Computed values

In2Ga3PAs4 (R3m) by PET-MAD-S 1.6 (machine-learned potential) → formation energy -0.4 eV/atom
cubic GaP (No. 216), using the GaAs cell parameters by PET-MAD-S 1.6 (machine-learned potential) → shear modulus (Hill average) 44.19 GPa, Young's modulus (Hill average) 101.3 GPa, elastic constant C11 92.43 GPa, elastic constant C12 25.46 GPa, elastic constant C44 53.20 GPa, Poisson's ratio (Hill average) 0.147 [experimental value: unstrained GaP (F-43m): shear modulus = 56 GPa (polycrystal, 298 K), Young's modulus = 142 GPa, C12 = 62.03 GPa, C44 = 70.33 GPa (single crystal, 300 K); unstrained GaP (zinc blende, F-43m): C11 = 140.5 GPa (300 K); unstrained GaP (zincblende, F-43m): Poisson's ratio = 0.307]
Pb3ZrSn2O9 (Pmm2), +1% biaxial strain in the (001) plane by DFT (r2SCAN) → lattice constant a 4.149 Å, lattice constant b 12.40 Å, lattice constant c 4.139 Å, density 8.535 g/cm³, mean distance to the nearest neighbour 2.139 Å, shortest distance from O to its first shell of neighbours 1.975 Å
Y6ScInN8 (P2/m) by DFT-PBE → hole mass (harmonic mean over directions) 0.436 m_e